Computed values

A-type La2O3, zirconium–nitrogen complex (Zr(La)–N(O)), charge +1, spin 1/2, on the O site with 6 La at a mean 2.73 Å, about C1 symmetry, nucleus: La with 6 O at 2.36 to 2.81 Å and 1 N at 2.64 Å, 2.64 Å from the atom with the most spin; HSE06 (remark: this charge is never the stable one; the isotropic part lacks core polarization); ¹³⁹La isotropic hyperfine coupling constant: 140 MHz; axial component T of the ¹³⁹La A-tensor (A∥ = a_iso + 2T): 41.1 MHz